First-principles data

With r2SCAN, we obtain for a neutral Zn_i center in PdNiZn5 (P4/mmm) (28-atom cell) an electronic density of states near the Fermi level (within about 0.4 eV) of 0.322 states/eV per atom.